DFT results

Formula & Symmetry & System & Method & Remark & Energy of substitution [eV] \\
\hline
GaN & Cmc21 & Al substituting for Ga, under +1.2% of biaxial strain in the (11-20) plane, 1 in 16 & r²SCAN+D3(BJ) & doubtful: it includes the strain energy of another functional's geometry & -1.98 \\
Li2TaNbO6 & R3 & magnesium atom occupying a lithium lattice site (site 2 of 2), substituted fraction x = 1/8 & LAK & doubtful: it includes the strain energy of another functional's geometry & 0.30 \\
ordered Hf0.5Zr0.5W2 & F-43m & titanium atom occupying a hafnium lattice site, substituted fraction x = 1/4 & MACE-MPA-0 (machine-learned potential) & - & 0.75 \\
Mg3Au & P63/mmc & mercury atom occupying a gold lattice site, substituted fraction x = 1/8 & PET-OMAD-S (machine-learned potential) & - & 0.80 \\
Ta2NbN3 & P-6 & lead atom occupying a tantalum lattice site (3-fold site), substituted fraction x = 1/12 & PET-MAD-S 1.6 (machine-learned potential) & - & 5.13 \\
ordered W0.5Mo0.5N & Pmc21 & niobium atom occupying a molybdenum lattice site, substituted fraction x = 1/8 & PET-OMat-S (machine-learned potential) & - & -0.89 \\
InGaAlP3 & P3m1 & germanium atom occupying an indium lattice site, substituted fraction x = 1/4 & DFT-PBEsol & doubtful: it includes the strain energy of another functional's geometry & 0.96 \\
GeSi3C3Sn & P3m1 & boron atom occupying a carbon lattice site (next to 3 Si and 1 Sn), substituted fraction x = 1/12 & DFT-PBE & - & -1.44 \\
HfTa2C3 & I4/mmm & phosphorus atom occupying a carbon lattice site (next to 4 Hf and 2 Ta), substituted fraction x = 1/15 & r²SCAN+D3(BJ) & - & 1.98 \\
Ga2InN3 & P3m1 & magnesium atom occupying an indium lattice site, substituted fraction x = 1/4 & MACE-MPA-0 (machine-learned potential) & - & -1.29 \\
cadmium chloride (CdCl2) & - & bromine atom occupying a chlorine lattice site in a sheet, substituted fraction x = 1/24 & PET-OMat-S (machine-learned potential) & - & 0.39 \\
zinc-blende GaP & F-43m & Si substituting for P, 1 in 16 & BLYP & doubtful: it includes the strain energy of another functional's geometry & 1.63 \\
Mo7CrN8 & Cm & carbon atom occupying a nitrogen lattice site (site 5 of 6), substituted fraction x = 1/16 & PET-OMat-S (machine-learned potential) & - & 0.96 \\
SrCaIr3O8 & R3m & nitrogen atom occupying an oxygen lattice site (site 3 of 4), substituted fraction x = 1/16 & SevenNet-l3i5 (machine-learned potential) & - & 2.97 \\
1T-hafnium diselenide & P-3m1 & nitrogen atom occupying a selenium lattice site, substituted fraction x = 1/18 & SCAN & doubtful: it includes the strain energy of another functional's geometry & 0.40 \\
LaTaN2O & Fmmm & Si substituting for N (6-fold site), 1 in 12 & PET-OMat-S (machine-learned potential) & - & 5.60 \\